Simulation summary

[DFT-PBEsol] CuPSe (space group Pmn2₁, No. 31): D(E) averaged from about 0.2 eV below to about 0.2 eV above EF = 0.455 states/eV per atom, isotropic shear modulus μ (Hill approximation) = 23.77 GPa, Hill-averaged Young's modulus = 65.57 GPa, free-carrier plasma energy averaged over all directions = 4.441 eV, (ρλ)_avg over directions = 14.35 10⁻¹⁶ Ω m², Poisson's ratio (Hill) = 0.379
[BEEF-vdW] intermetallic PdMg₅ (space group P6̄2m, No. 189): D(E) averaged from about 0.2 eV below to about 0.2 eV above EF = 0.373 states/eV per atom
[r²SCAN+SOC] Hf₂Nb₂CN₂ (space group Imm2, No. 44): D(E) averaged from about 0.2 eV below to about 0.2 eV above EF = 0.353 states/eV per atom
[DFT-HSE06] intermetallic Ni₂PdSn (space group Cmcm, No. 63), with the lattice vectors of Ni₂AuSn: D(E) averaged from about 0.2 eV below to about 0.2 eV above EF = 0.410 states/eV per atom
[MS2] LaPdGe₂Si (space group I4mm, No. 107): D(E) averaged from about 0.2 eV below to about 0.2 eV above EF = 0.261 states/eV per atom
[DFT (LDA)] intermetallic Mg₂TiCu (space group I4/mmm, No. 139): D(E) averaged from about 0.2 eV below to about 0.2 eV above EF = 0.617 states/eV per atom
[DFT-HSE06] Sn5Ge2Si3 (space group Imm2): D(E) averaged from about 0.2 eV below to about 0.2 eV above EF = 0.036 states/eV per atom
[DFT (LDA)] hexagonal gallium(II) telluride, +2.4% axial strain in the [11̄00] direction: D(E) averaged from about 0.2 eV below to about 0.2 eV above EF = 0.021 states/eV per atom, strain energy per atom = 3.559 meV/atom, axial stress under uniaxial loading (tensile positive) = 1.612 GPa